{"formula": "K2CaBi3", "sg": "P63/mmc", "xc": "DFT (PBE)", "theoretical band-gap energy [eV]": 0.00}
{"formula": "Zn3Al2Te6 (zinc aluminum telluride)", "sg": "R3, No. 146", "xc": "HSEsol", "theoretical band-gap energy [eV]": 2.44}
{"formula": "Tl2SiF6", "sg": "Fm-3m", "xc": "r2SCAN+rVV10", "theoretical band-gap energy [eV]": 5.25}
{"formula": "rocksalt lanthanum phosphide", "sg": "Fm-3m, No. 225", "xc": "HSE06 hybrid DFT", "theoretical band-gap energy [eV]": 0.15}
{"formula": "Au3CsPSb", "sg": "R3m, No. 160", "xc": "HSE06 hybrid DFT", "theoretical band-gap energy [eV]": 1.66}
{"formula": "BaCdGe (barium cadmium germanide)", "sg": "P63/mmc, No. 194", "xc": "r2SCAN meta-GGA", "theoretical band-gap energy [eV]": 0.00}
{"formula": "Li2Mn3CrO8 (lithium manganese chromium oxide)", "sg": "C2/m, No. 12", "xc": "r2SCAN+U", "theoretical band-gap energy [eV]": 0.72}
{"formula": "Y2Pt2Pb intermetallic", "sg": "P4/mbm, No. 127", "xc": "r2SCAN meta-GGA", "theoretical band-gap energy [eV]": 0.00}
{"formula": "potassium hexachloroniobate(V) (KNbCl6)", "sg": "C2/c, No. 15", "xc": "r2SCAN+rVV10", "theoretical band-gap energy [eV]": 2.43}
{"formula": "Na5Ag2Cl7 (sodium silver chloride)", "sg": "I4/mmm, No. 139", "xc": "an optimally tuned hybrid with spin-orbit coupling", "theoretical band-gap energy [eV]": 5.16}
{"formula": "beta-potassium ditelluride", "xc": "DD-r2SCANH with spin-orbit coupling", "theoretical band-gap energy [eV]": 1.82}
{"formula": "chlorine trifluoride (ClF3)", "sg": "P1, No. 1", "xc": "HSE06 hybrid DFT", "theoretical band-gap energy [eV]": 4.73}